Relaxed structures from a DFT study of interstitial C near the interface of amorphous HfO2 on amorphous In3GaZn2O8

They can include metastable forms and reference structures, such as a clean host or a free molecule. Learned potentials proposed many of the starting structures, and made any amorphous part.

A periodic cell (CGa10Hf40In30O160Zn20, charge +3, net moment 1 μB), relaxed in r2SCAN:
261
Lattice="11 0 0 0 11 0 0 0 26.6804" pbc="T T T"
In 1.643 9.373 0.245
O 4.258 5.69 0.274
Zn 7.029 3.16 0.539
O 4.988 10.974 0.534
O 7.024 5.408 0.64
O 3.347 8.238 0.671
In 9.621 1.763 0.778
Ga 0.76 4.083 0.758
O 10.52 5.49 0.928
O 0.35 7.869 1.156
Zn 4.763 1.775 1.278
O 7.509 9.768 1.47
O 8.781 7.383 1.574
Zn 6.92 7.852 1.72
O 8.548 3.322 1.798
In 9.605 9.507 1.806
O 0.6 10.304 1.865
O 0.329 2.722 2.02
In 4.588 9.502 1.954
O 1.867 5.002 2.054
In 3.613 6.388 2.095
In 8.741 5.342 2.218
In 1.614 1.047 2.349
Ga 0.645 6.437 2.392
Zn 7.072 0.337 2.49
O 9.174 0.623 2.551
O 3.391 2.117 2.6
O 6.289 2.199 2.551
O 5.258 7.615 2.717
O 2.962 10.412 2.992
O 2.047 7.297 3.265
Zn 2.981 3.817 3.408
Zn 8.168 2.342 3.55
O 4.516 5.001 3.576
O 5.631 10.529 3.575
Zn 5.94 3.715 3.723
O 10.352 5.872 3.662
In 1.463 9.179 3.771
O 7.389 5.252 3.851
O 10.256 9.157 3.884
Zn 4.16 0.731 3.97
In 0.073 3.54 4.058
O 0.673 1.331 4.327
In 9.898 0.171 4.609
In 5.682 6.628 4.623
O 7.346 8.059 4.56
In 9.323 7.439 4.737
O 7.882 0.642 4.852
O 9.227 3.312 4.867
O 1.851 3.981 4.95
In 6.648 9.833 5.347
O 3.511 1.345 5.601
O 6.679 3.148 5.575
Ga 7.908 4.612 5.654
O 3.817 6.978 5.678
O 1.833 9.327 5.808
In 1.55 1.117 6.312
In 2.639 5.351 6.313
O 6.482 5.744 6.316
O 4.767 9.694 6.391
O 10.653 0.057 6.554
O 9.865 8.033 6.61
Ga 3.342 8.504 6.585
In 7.564 1.472 6.813
O 9.115 5.279 6.948
Ga 4.277 0.379 7.018
Zn 5.403 3.498 7.019
Zn 0.334 9.185 7.067
O 7.49 10.366 7.183
O 5.578 1.546 7.505
O 1.012 5.546 7.523
O 3.885 4.405 7.605
In 10.638 3.988 7.826
O 9.052 2.388 7.911
Ga 9.151 6.931 7.874
O 2.719 0.271 7.96
O 0.853 2.269 7.952
Zn 6.236 6.086 8.159
O 2.809 8.092 8.297
In 10.192 0.577 8.57
O 7.566 7.461 8.706
O 6.357 4.125 8.788
O 0.461 9.789 8.913
Zn 1.456 6.731 9.044
In 7.032 9.605 9.057
O 10.373 6.957 9.268
Zn 2.119 1.927 9.408
Zn 5.464 1.285 9.523
In 2.595 9.778 9.579
O 5.006 10.362 9.576
O 7.346 1.262 9.709
In 4.335 4.457 9.684
O 9.015 10.027 9.739
In 7.99 3.335 9.783
O 9.982 4.232 9.81
O 4.002 2.423 9.9
O 5.265 6.439 9.851
O 2.645 5.659 10.281
Ga 10.47 8.784 10.266
O 10.401 1.223 10.508
O 1.283 8.016 10.725
O 2.31 0.453 10.784
Ga 9.784 5.911 10.811
In 7.007 7.04 11.018
O 6.649 9.061 11.143
O 1.647 2.965 11.2
O 7.999 5.244 11.195
In 3.767 7.194 11.159
In 8.512 0.556 11.28
O 9.167 7.661 11.337
In 10.601 3.024 11.639
O 3.533 9.161 11.592
Ga 5.165 10.099 11.563
Zn 0.73 0.373 11.831
O 8.503 2.683 11.815
In 3.572 1.897 11.955
O 4.08 4.076 12.078
In 2.034 4.788 12.132
O 10.781 9.694 12.1
O 5.458 0.867 12.212
O 10.863 5.223 12.187
O 5.403 6.765 12.569
In 1.335 8.357 12.81
Zn 8.072 4.212 12.93
O 8.04 10.661 13.043
In 9.125 8.782 13.123
O 10.852 1.494 13.174
O 2.604 6.607 13.204
Ga 5.007 5.096 13.267
O 2.673 1.003 13.631
O 5.217 9.831 13.673
O 6.415 4.091 13.808
O 10.715 7.496 13.891
O 1.25 3.936 13.972
Zn 5.885 8.034 14.041
O 7.731 7.662 14.078
Hf 6.387 0.384 14.22
O 9.212 4.601 14.438
Hf 10.988 5.587 14.395
Zn 3.411 10.349 14.375
Zn 9.821 0.732 14.704
Hf 1.223 2.034 14.702
O 2.244 8.772 14.713
O 4.343 5.284 15.007
O 5.238 1.922 15.094
Hf 3.18 6.976 15.338
O 8.124 0.391 15.396
O 0.548 10.986 15.41
Zn 8.304 6.696 15.579
O 10.462 2.437 15.682
O 4.913 7.983 15.729
Hf 5.854 3.883 15.767
O 1.517 5.922 15.841
O 2.511 2.369 16.247
O 5.878 10.729 16.189
O 10.021 5.94 16.289
O 7.518 2.778 16.37
Hf 9.269 3.855 16.445
O 7.002 5.41 16.412
O 3.188 10.664 16.368
Hf 1.379 9.731 16.663
Hf 4.372 1.206 16.817
O 7.664 7.926 17.063
Hf 7.858 0.897 17.306
O 2.557 7.8 17.318
O 10.858 8.265 17.332
Hf 5.872 8.938 17.276
O 4.697 3.442 17.383
O 0.184 4.114 17.615
Hf 0.656 6.385 17.648
O 9.586 10.662 17.647
Hf 2.05 3.291 17.933
O 5.971 1.276 18.274
O 9.273 2.041 18.275
O 8.662 4.605 18.263
Hf 9.109 8.794 18.306
Hf 7.094 5.975 18.375
O 5.325 7.288 18.421
O 7.307 10.052 18.498
O 1.414 10.589 18.517
O 3.406 1.85 18.685
O 2.247 5.183 18.741
O 4.656 9.784 18.789
O 0.915 2.079 19.079
Hf 3.54 8.057 19.197
Hf 10.542 0.504 19.262
Hf 5.224 2.96 19.406
Hf 10.102 3.637 19.432
O 6.148 4.707 19.503
O 10.709 5.857 19.525
O 8.386 7.153 19.454
O 1.497 7.697 19.752
O 10.164 9.373 19.937
Hf 2.639 0.546 20.076
Hf 6.224 10.96 20.122
O 6.832 2.217 20.438
Hf 1.55 5.752 20.633
O 9.925 1.915 20.71
O 3.711 6.693 20.698
O 4.587 1.06 20.764
O 8.82 4.477 20.83
O 2.985 9.581 20.791
O 0.773 0.102 21.007
O 0.578 3.963 20.997
O 7.993 10.885 21.003
Hf 9.344 6.369 21.11
O 4.323 3.704 21.155
Hf 0.776 9.023 21.214
O 2.363 1.919 21.63
O 5.843 9.591 21.683
Hf 7.407 3.461 21.834
O 0.139 6.958 21.899
O 8 7.685 21.947
Hf 0.416 2.109 22.025
Hf 4.383 5.493 22.196
O 6.412 5.207 22.351
O 2.284 5.596 22.533
Hf 8.038 9.64 22.484
Hf 4.122 2.187 22.649
Hf 4.064 9.188 22.649
O 10.126 9.367 22.724
O 2.033 8.521 22.868
O 6.164 2.312 23.136
O 3.975 0.102 23.158
O 8.805 2.713 23.166
O 8.86 5.563 23.176
O 4.982 7.251 23.382
Hf 7.195 6.732 23.537
O 0.614 0.655 23.684
O 4.184 4.132 23.717
O 0.419 3.231 23.755
Hf 1.335 6.856 23.805
O 8.568 10.971 24.113
O 7.284 8.668 24.249
Hf 7.502 1.714 24.545
Hf 9.714 4.153 24.45
Hf 10.446 10.228 24.544
O 3.234 1.986 24.6
O 3.869 9.205 24.828
O 6.091 0.194 24.863
O 10.811 5.963 24.925
O 2.815 6.337 25.004
O 0.545 8.511 25.24
Hf 4.09 0.182 25.257
Hf 1.162 1.876 25.255
O 6.139 5.831 25.291
O 8.04 3.485 25.453
Hf 3.863 4.152 25.678
O 8.207 6.353 25.658
Hf 4.428 7.405 25.656
Hf 7.224 9.91 26.018
O 10.774 0.559 26.111
O 10.634 3.159 26.137
C 7.117 5.846 26.152
O 9.243 9.177 26.164
O 2.324 0.305 26.363
O 2.144 3.454 26.383
Hf 10.1 7.232 26.374
O 7.834 1.022 26.54
O 5.24 2.929 26.463
O 6.022 8.324 26.617

A periodic cell (CGa10Hf40In30O160Zn20, charge +2), relaxed in r2SCAN:
261
Lattice="11 0 0 0 11 0 0 0 26.6804" pbc="T T T"
O 4.329 5.644 0.245
In 1.754 9.292 0.285
Zn 7.043 3.108 0.547
O 4.319 0.03 0.558
O 7.087 5.418 0.616
O 3.439 8.164 0.67
In 9.661 1.815 0.805
Ga 0.822 4.071 0.767
O 10.598 5.511 0.953
Zn 4.668 1.822 1.247
O 0.414 7.887 1.221
O 7.553 9.794 1.408
O 8.824 7.409 1.568
O 0.602 10.489 1.561
Zn 6.955 7.894 1.668
O 8.552 3.337 1.833
In 9.703 9.534 1.8
O 0.34 2.742 2.038
In 4.553 9.505 1.992
O 1.936 4.982 2.051
In 3.704 6.335 2.074
In 8.774 5.37 2.212
Ga 0.721 6.433 2.41
Zn 7.124 0.349 2.452
In 1.563 1.019 2.516
O 6.261 2.17 2.481
O 9.211 0.629 2.577
O 3.349 2.104 2.65
O 5.317 7.616 2.702
O 2.898 10.343 3.116
O 2.158 7.224 3.304
Zn 2.988 3.811 3.47
O 5.656 10.532 3.539
Zn 8.211 2.324 3.58
O 4.54 4.984 3.593
Zn 5.977 3.696 3.67
O 10.419 5.852 3.671
O 7.401 5.251 3.829
Zn 4.205 0.751 3.939
O 10.428 9.184 3.872
In 0.066 3.625 4.051
In 1.608 9.026 4.055
O 0.627 1.414 4.389
In 5.726 6.623 4.622
O 7.381 8.053 4.619
In 9.932 0.146 4.67
In 9.389 7.478 4.724
O 7.912 0.64 4.863
O 9.243 3.33 4.906
O 1.857 3.922 5.034
In 6.68 9.842 5.363
O 6.693 3.124 5.526
O 3.533 1.359 5.564
Ga 7.929 4.609 5.623
O 3.918 6.95 5.807
O 1.926 9.09 6.067
In 1.576 1.36 6.326
In 2.663 5.341 6.343
O 6.458 5.65 6.309
O 4.811 9.713 6.452
O 10.763 0.103 6.601
O 9.863 8.136 6.605
In 7.572 1.504 6.813
Ga 3.502 8.431 6.803
O 9.116 5.358 6.917
Ga 4.282 0.419 6.993
Zn 5.429 3.545 6.97
Zn 0.343 9.228 7.148
O 7.525 10.405 7.202
O 5.586 1.574 7.507
O 1.02 5.637 7.518
O 3.854 4.312 7.623
In 10.611 4.08 7.826
Ga 9.141 7.017 7.846
O 2.718 0.391 7.935
O 9.057 2.421 7.923
O 0.856 2.398 7.992
Zn 6.346 6.074 8.141
In 10.215 0.619 8.587
O 3.043 8.1 8.582
O 7.562 7.531 8.674
O 6.393 4.108 8.768
O 0.524 9.812 8.991
Zn 1.391 6.726 9.092
In 7.052 9.664 9.073
O 10.334 6.996 9.258
Zn 5.474 1.321 9.516
Zn 2.107 2.074 9.452
In 2.636 9.975 9.553
O 4.959 10.411 9.597
O 7.355 1.243 9.729
In 4.389 4.453 9.681
In 8.01 3.333 9.789
O 9.976 4.279 9.818
O 5.355 6.404 9.796
O 9.052 10.055 9.751
O 4.02 2.446 9.935
O 2.692 5.669 10.24
Ga 10.484 8.801 10.305
O 10.415 1.282 10.514
In 3.777 7.378 10.713
O 2.298 0.563 10.809
Ga 9.766 5.953 10.816
O 1.211 7.893 10.779
In 6.991 7.072 11.086
O 6.588 9.083 11.111
O 1.638 3.051 11.199
O 7.984 5.279 11.199
In 8.551 0.586 11.303
O 9.144 7.701 11.347
O 3.464 9.192 11.584
Ga 5.123 10.136 11.584
In 10.607 3.083 11.681
O 8.502 2.715 11.823
Zn 0.728 0.401 11.852
In 3.577 1.961 11.99
O 4.065 4.106 12.085
In 2.044 4.876 12.105
O 10.803 9.713 12.103
O 5.45 0.903 12.221
O 10.855 5.274 12.184
O 5.24 6.844 12.483
In 1.35 8.357 12.817
Zn 8.091 4.263 12.937
O 8.028 10.656 13.034
In 9.125 8.8 13.147
O 10.812 1.509 13.172
Ga 4.986 5.175 13.229
O 2.299 6.519 13.431
O 2.643 1.02 13.615
O 5.187 9.854 13.642
O 6.406 4.177 13.764
O 1.221 3.923 13.939
O 7.67 7.626 13.985
O 10.681 7.571 13.95
Zn 5.822 8.04 13.983
Hf 6.371 0.407 14.203
O 9.26 4.649 14.417
Hf 0.065 5.653 14.398
Zn 3.391 10.373 14.362
Zn 9.799 0.744 14.718
Hf 1.2 2.058 14.693
O 2.247 8.788 14.724
O 4.338 5.317 14.984
O 5.235 1.951 15.054
O 8.093 0.418 15.389
Hf 3.137 6.962 15.369
O 0.505 10.976 15.386
Zn 8.309 6.72 15.521
O 10.445 2.444 15.679
Hf 5.851 3.911 15.723
O 4.891 7.994 15.689
O 1.532 5.855 15.937
O 5.846 10.748 16.148
O 2.49 2.409 16.224
O 7.516 2.812 16.337
O 10.029 5.984 16.281
O 3.141 10.728 16.325
Hf 9.275 3.896 16.41
O 6.997 5.446 16.364
Hf 1.371 9.741 16.627
Hf 4.357 1.242 16.795
O 7.656 7.966 17.013
Hf 5.835 8.952 17.209
Hf 7.822 0.933 17.302
O 4.699 3.44 17.324
O 2.542 7.825 17.324
O 10.835 8.305 17.358
O 0.151 4.12 17.613
O 9.528 10.672 17.634
Hf 0.643 6.431 17.682
Hf 2.03 3.331 17.91
O 5.952 1.279 18.246
O 9.268 2.058 18.231
O 8.625 4.619 18.232
Hf 7.072 6.006 18.325
Hf 9.066 8.805 18.308
O 5.312 7.348 18.401
O 7.27 10.047 18.519
O 1.358 10.63 18.467
O 4.546 9.849 18.628
O 3.394 1.895 18.659
O 2.235 5.189 18.749
O 0.917 2.109 19.089
Hf 10.538 0.531 19.195
Hf 3.551 8.098 19.222
Hf 5.248 2.974 19.372
Hf 10.056 3.646 19.401
O 6.028 4.789 19.39
O 8.372 7.157 19.429
O 10.684 5.864 19.501
O 1.462 7.689 19.704
Hf 2.592 0.597 20.034
O 10.044 9.438 20.007
Hf 6.054 10.762 20.094
O 6.866 2.341 20.39
Hf 1.54 5.761 20.634
O 4.58 1.042 20.712
O 9.861 1.894 20.665
O 3.653 6.695 20.714
O 2.84 9.614 20.719
O 8.789 4.477 20.797
O 0.733 0.134 20.949
O 0.53 3.986 20.967
O 4.333 3.661 21.132
Hf 9.349 6.35 21.069
O 5.397 9.183 21.149
Hf 0.783 9.044 21.173
O 7.589 10.826 21.349
O 2.359 1.911 21.633
Hf 7.451 3.418 21.873
O 0.136 6.945 21.881
O 8.077 7.708 21.931
Hf 0.376 2.129 21.966
Hf 4.39 5.44 22.154
O 6.428 5.178 22.29
O 2.289 5.541 22.519
Hf 4.159 2.13 22.614
Hf 4.012 9.07 22.561
Hf 8.373 9.607 22.597
O 2.033 8.471 22.812
O 10.362 9.391 22.818
O 4.098 0.012 23.065
O 8.843 5.521 23.145
O 6.199 2.259 23.156
O 8.869 2.649 23.178
O 5.034 7.183 23.334
O 0.52 0.776 23.55
Hf 7.197 6.716 23.461
O 0.442 3.305 23.706
O 4.216 4.085 23.687
Hf 1.36 6.806 23.808
O 7.39 8.661 24.177
O 8.69 10.905 24.248
Hf 9.712 4.157 24.451
Hf 7.552 1.654 24.563
O 3.25 1.92 24.564
O 3.949 9.085 24.744
Hf 10.782 10.251 24.667
O 10.834 5.93 24.901
O 6.091 0.145 25.009
O 2.873 6.276 24.98
Hf 1.135 1.964 25.129
Hf 4.016 0.066 25.161
O 6.224 5.851 25.263
O 0.645 8.364 25.263
O 8.041 3.451 25.436
O 1.94 10.835 25.538
Hf 3.886 4.124 25.649
O 8.297 6.347 25.643
Hf 4.511 7.357 25.628
Hf 7.403 9.882 25.949
O 10.685 0.788 25.999
O 10.67 3.281 26.128
C 7.201 5.852 26.131
O 9.425 9.186 26.184
O 2.201 3.367 26.398
Hf 10.19 7.208 26.386
O 5.256 2.938 26.462
O 6.098 8.358 26.535
O 7.847 1.044 26.587

A periodic cell (CGa10Hf40In30O160Zn20, charge +2), relaxed in r2SCAN:
261
Lattice="11 0 0 0 11 0 0 0 26.6804" pbc="T T T"
Zn 6.655 4.059 0.023
O 4.531 5.642 0.122
In 1.834 9.329 0.332
O 4.187 0.106 0.549
O 3.437 8.106 0.647
Ga 0.817 4.068 0.784
In 9.608 1.859 0.987
O 10.64 5.509 1.016
Zn 4.831 1.833 1.175
O 0.507 7.855 1.255
O 7.586 9.648 1.36
Zn 7.073 7.613 1.476
O 7.048 5.035 1.55
O 0.738 10.379 1.743
In 9.761 9.434 1.844
In 4.779 9.493 1.842
O 2.076 5.006 1.937
O 0.527 2.664 1.972
In 3.804 6.376 1.995
Zn 7.259 0.351 2.279
O 8.905 7.459 2.276
In 8.924 5.275 2.378
O 9.257 0.411 2.54
In 1.74 1.008 2.492
O 6.346 2.141 2.506
Ga 0.849 6.388 2.469
O 3.489 2.148 2.6
O 5.441 7.592 2.638
O 9.104 3.186 2.78
Zn 6.025 4 2.793
O 3.076 10.317 3.068
O 2.281 7.24 3.282
Zn 3.03 3.832 3.421
O 5.793 10.586 3.439
O 4.626 5.021 3.518
O 10.642 5.771 3.725
Zn 4.326 0.772 3.867
In 1.668 9.066 3.928
O 10.495 9.158 3.941
Zn 7.781 2.358 3.973
In 10.95 3.522 4.05
O 0.657 1.356 4.327
O 7.913 5.601 4.261
In 9.217 7.421 4.524
In 9.959 0.122 4.607
In 5.765 6.596 4.678
O 1.855 3.893 4.913
O 7.244 8.088 4.897
O 7.987 0.64 4.954
In 6.625 9.931 5.352
O 3.501 1.307 5.466
O 7.02 3.064 5.632
O 9.745 3.613 5.7
O 3.886 6.895 5.784
Ga 8.057 4.634 5.866
O 1.893 9.079 5.966
In 1.56 1.354 6.284
In 2.613 5.273 6.303
O 6.284 5.454 6.348
O 4.749 9.714 6.374
O 9.844 7.969 6.457
O 10.743 0.077 6.555
Ga 3.453 8.408 6.723
Ga 4.241 0.418 6.922
Zn 5.471 3.576 6.872
In 7.606 1.444 6.991
Zn 0.268 9.162 7.012
O 7.47 10.37 7.218
O 5.548 1.575 7.425
O 3.79 4.17 7.542
O 8.768 5.343 7.452
O 0.977 5.596 7.48
In 10.531 4.032 7.706
O 2.699 0.374 7.884
Ga 9.101 7.111 7.872
O 0.841 2.352 7.971
O 9.068 2.326 8.106
Zn 6.452 6.018 8.154
O 3.021 8.086 8.514
In 10.319 0.592 8.591
O 7.513 7.601 8.712
O 6.349 4.032 8.781
O 0.514 9.752 8.886
Zn 1.367 6.699 9.039
In 7.023 9.707 9.111
O 10.339 7.056 9.245
Zn 2.086 2.07 9.431
Zn 5.409 1.323 9.451
In 2.616 9.953 9.504
In 4.352 4.438 9.585
O 4.912 10.401 9.593
O 7.276 1.168 9.711
O 9.066 10.047 9.738
In 8.015 3.353 9.781
O 10.033 4.268 9.812
O 5.346 6.371 9.764
O 3.981 2.442 9.92
O 2.676 5.653 10.195
Ga 10.492 8.794 10.278
O 10.437 1.242 10.533
In 3.768 7.367 10.654
O 1.239 7.898 10.744
O 2.282 0.533 10.775
Ga 9.777 5.94 10.776
In 6.988 7.079 11.037
O 6.575 9.097 11.135
O 1.644 3.03 11.206
O 7.987 5.276 11.161
In 8.543 0.579 11.263
O 9.137 7.684 11.34
In 10.605 3.077 11.629
O 3.458 9.16 11.575
Ga 5.089 10.137 11.575
O 8.489 2.706 11.787
Zn 0.739 0.397 11.876
In 3.557 1.962 11.973
O 4.048 4.101 12.083
In 2.042 4.875 12.081
O 10.813 9.699 12.083
O 5.419 0.9 12.227
O 10.857 5.28 12.176
O 5.255 6.839 12.459
In 1.362 8.35 12.788
Zn 8.097 4.264 12.907
O 8.039 10.682 13.026
In 9.126 8.803 13.123
O 10.799 1.53 13.169
Ga 4.987 5.173 13.201
O 2.301 6.517 13.419
O 2.611 1.015 13.599
O 5.168 9.857 13.645
O 6.414 4.183 13.747
O 1.22 3.934 13.937
O 10.684 7.572 13.935
O 7.668 7.676 14.012
Zn 5.808 8.039 13.955
Hf 6.36 0.406 14.182
O 9.245 4.659 14.409
Hf 0.053 5.654 14.377
Zn 3.373 10.377 14.356
Zn 9.772 0.764 14.691
Hf 1.18 2.074 14.681
O 2.23 8.794 14.719
O 5.229 1.958 15.044
O 4.344 5.327 14.967
O 8.079 0.425 15.389
Hf 3.126 6.963 15.351
O 0.476 10.99 15.385
Zn 8.303 6.737 15.518
O 10.429 2.465 15.683
Hf 5.848 3.921 15.7
O 4.878 7.998 15.676
O 1.519 5.861 15.932
O 5.831 10.759 16.143
O 2.476 2.428 16.218
O 7.51 2.82 16.341
O 10.014 5.993 16.281
O 3.117 10.747 16.321
Hf 9.257 3.915 16.413
O 7.004 5.445 16.365
Hf 1.347 9.761 16.618
Hf 4.346 1.255 16.781
O 7.641 7.97 17.025
Hf 5.822 8.96 17.19
Hf 7.809 0.943 17.296
O 4.713 3.448 17.314
O 2.521 7.835 17.318
O 10.814 8.318 17.358
O 0.117 4.132 17.629
O 9.514 10.684 17.646
Hf 0.622 6.445 17.666
Hf 1.994 3.339 17.901
O 5.936 1.284 18.241
O 9.247 2.064 18.261
O 8.597 4.62 18.261
Hf 7.048 6.016 18.323
Hf 9.047 8.818 18.311
O 5.29 7.355 18.386
O 7.257 10.059 18.523
O 1.325 10.647 18.472
O 3.373 1.92 18.649
O 4.536 9.858 18.607
O 2.209 5.196 18.739
O 0.893 2.121 19.102
Hf 10.508 0.549 19.212
Hf 3.533 8.121 19.192
Hf 5.237 2.982 19.351
Hf 10.03 3.664 19.423
O 5.997 4.812 19.412
O 8.353 7.162 19.43
O 10.665 5.882 19.506
O 1.442 7.711 19.706
Hf 2.555 0.635 20.028
O 10.015 9.446 20.024
Hf 6.045 10.776 20.089
O 6.853 2.338 20.384
Hf 1.525 5.778 20.616
O 4.554 1.051 20.695
O 9.832 1.927 20.704
O 3.639 6.704 20.676
O 2.82 9.651 20.701
O 8.796 4.508 20.869
O 0.7 0.157 20.968
O 0.521 4.003 20.982
O 4.292 3.647 21.099
Hf 9.344 6.388 21.069
O 5.383 9.179 21.118
Hf 0.761 9.07 21.168
O 7.561 10.84 21.38
O 2.325 1.919 21.655
Hf 7.449 3.379 21.884
O 0.131 6.948 21.892
O 8.065 7.778 21.904
Hf 0.346 2.163 22.008
Hf 4.394 5.426 22.066
O 6.425 5.16 22.277
O 2.314 5.543 22.497
Hf 3.984 9.11 22.514
Hf 4.139 2.13 22.608
Hf 8.386 9.659 22.642
O 2.029 8.475 22.76
O 10.37 9.404 22.866
O 4.116 0.038 23.045
O 6.189 2.26 23.167
O 8.848 2.685 23.246
O 8.809 5.641 23.243
O 5.004 7.178 23.311
Hf 7.121 6.784 23.355
O 0.434 0.8 23.6
O 4.221 4.097 23.64
O 0.378 3.327 23.762
Hf 1.411 6.817 23.769
O 7.391 8.689 24.202
O 8.686 10.935 24.312
O 3.175 1.917 24.537
Hf 9.66 4.229 24.498
Hf 7.513 1.684 24.643
O 3.848 9.106 24.664
Hf 10.788 10.249 24.741
O 10.958 5.896 24.897
O 2.899 6.257 24.995
Hf 3.991 0.078 25.147
O 6.069 0.22 25.052
Hf 1.044 1.954 25.18
O 0.75 8.368 25.25
O 7.913 3.55 25.399
O 6.533 6.416 25.42
Hf 3.722 4.218 25.543
O 1.893 10.836 25.539
Hf 4.549 7.446 25.595
O 8.589 6.23 26.01
Hf 7.421 9.93 25.986
O 10.678 0.754 26.145
O 10.499 3.283 26.211
O 9.474 9.073 26.223
O 2.079 3.436 26.289
C 7.442 6.69 26.337
O 5.118 2.999 26.35
Hf 10.422 7.189 26.369
O 5.769 8.818 26.535
O 7.874 1.014 26.657
